Computed values

According to r2SCAN meta-GGA, NaYP2S6 (space group P-1) has a band edge's slope at 300 K (conduction edge at a fixed lattice) of -0.46 meV/K, a band edge's zero point shift (conduction edge at a fixed lattice) of -121 meV and a band edge's shift at 300 K (conduction edge at a fixed lattice) of -208 meV.
According to HSE06 with spin–orbit coupling, holes in Ca3SiO (space group Pnma) has a Seebeck coefficient at 600 K (doping 1e+18 per cm³) of 511 μV/K, a Seebeck coefficient at 600 K (doping 1e+19 per cm³) of 319 μV/K, a Seebeck coefficient at 600 K (doping 1e+20 per cm³) of 145 μV/K and a Seebeck coefficient at 600 K (doping 1e+21 per cm³) of 44 μV/K.
At the r2SCAN with spin–orbit coupling level, electron transport in zircon-type thorium germanate shows a Seebeck coefficient at 300 K (doping 1e+18 per cm³) of -416 μV/K, a Seebeck coefficient at 300 K (doping 1e+19 per cm³) of -225 μV/K and a Seebeck coefficient at 300 K (doping 1e+20 per cm³) of -76 μV/K.
At the r2SCAN meta-GGA level, PtSnO4 (space group P2/m) shows an electronic permittivity of 6.54, an ionic permittivity of 4.64, a refractive index of 2.56, a birefringence of 0.402, a reflectance below the gap of 0.192 and an electronic polarisability of 10.7 Å³ per formula unit.
At the r2SCAN meta-GGA level, BaH2TeO2F4 (space group Pmn21) shows a mean phonon frequency (Ba) of 94 cm-1, a mean phonon frequency (H) of 1656 cm-1, a mean phonon frequency (Te) of 177 cm-1, a mean phonon frequency (O) of 440 cm-1 and a mean phonon frequency (F) of 239 cm-1.
At the r2SCAN meta-GGA level, Ca$_6$HfO$_8$ (space group No. 225) shows a rms displacement along one axis at 298 K (Ca) of 0.075 Å, a rms displacement along one axis at 298 K (Hf) of 0.057 Å and a rms displacement along one axis at 298 K (O) of 0.075 Å.
At the r2SCAN+rVV10 level, KCdAs (space group No. 129) (at 300 K) shows a frequency below which heat is carried in 100 nm grains (50%) of 47 cm-1 and a frequency below which heat is carried in 100 nm grains (90%) of 128 cm-1.
According to HSE06 hybrid DFT, Ca2RuH6 (space group Fm-3m) has an electronic permittivity of 4.14, a refractive index of 2.03, a birefringence of 0.000, a reflectance below the gap of 0.116 and an electronic polarisability of 11.3 Å³ per formula unit.
According to r2SCAN meta-GGA, CaBi(BO$_3$)$_2$ (space group No. 148) has a rms displacement along one axis at 0 K (Ca) of 0.048 Å, a rms displacement along one axis at 0 K (Bi) of 0.030 Å, a rms displacement along one axis at 0 K (B) of 0.054 Å and a rms displacement along one axis at 0 K (O) of 0.062 Å.
According to r2SCAN+rVV10, PdGeO$_4$ (space group No. 12) (at 300 K) has a cubic forces at classical thermal displacements percent of harmonic of 12, a four phonon percent of heat carrying phonons scattering of 3 and a tunnelling percent of conductivity of 0.00.
At the r2SCAN+rVV10 level, GaSCl (space group No. 31) (at 600 K) shows a lattice thermal conductivity of 1.4 W/(m K), an isotopically pure lattice thermal conductivity of 1.4 W/(m K), a lattice thermal conductivity in 100 nm grains of 1.3 W/(m K), a lattice thermal diffusivity of 0.83 mm²/s, an isochoric heat capacity of 1.72 MJ/(m³ K) and a heat capacity weighted anharmonic linewidth percent of frequency of 4.3.
According to HSE06 with spin–orbit coupling, electron transport in Sr$_2$P$_4$O$_{12}$·6H$_2$O (space group No. 2) has a Seebeck coefficient at 300 K (doping 1e+18 per cm³) of -406 μV/K, a Seebeck coefficient at 300 K (doping 1e+19 per cm³) of -215 μV/K and a Seebeck coefficient at 300 K (doping 1e+20 per cm³) of -70 μV/K.
At the r2SCAN with spin–orbit coupling level, electron transport in orthorhombic ruthenium diboride (remark: The undoped crystal's own electrons and holes change the coefficient by 10 μV/K or more up to 10²¹ per cm³ at 300 K, up to 10²¹ at 600 K and up to 10²¹ at 900 K, and the second set's often at heavier doping and lower temperature too. Those values hang on the overlap, and on giving electrons and holes the same relaxation time. r2SCAN can close a real gap. HSE06 gives these bands no gap) shows a Seebeck coefficient at 300 K (doping 1e+18 per cm³) of 0 μV/K, a Seebeck coefficient at 300 K (doping 1e+19 per cm³) of 0 μV/K, a Seebeck coefficient at 300 K (doping 1e+20 per cm³) of 0 μV/K and a Seebeck coefficient at 300 K (doping 1e+21 per cm³) of -2 μV/K.
According to r2SCAN meta-GGA, Ag3F8 (space group P21/c) (remark: without LO-TO splitting) has a top optical phonon of 601 cm-1.
According to r2SCAN with spin–orbit coupling, p-type conduction in Ca$_2$GaNbO$_6$ (space group No. 12) has a Seebeck coefficient at 300 K (doping 1e+18 per cm³) of 636 μV/K, a Seebeck coefficient at 300 K (doping 1e+19 per cm³) of 438 μV/K, a Seebeck coefficient at 300 K (doping 1e+20 per cm³) of 244 μV/K and a Seebeck coefficient at 300 K (doping 1e+21 per cm³) of 85 μV/K.
At the HSE06 hybrid DFT level, Ta$_9$O$_{21}$(PO$_4$) (space group No. 82) shows an electronic permittivity of 4.16, a refractive index of 2.04, a birefringence of 0.040, a reflectance below the gap of 0.117 and an electronic polarisability of 57.2 Å³ per formula unit.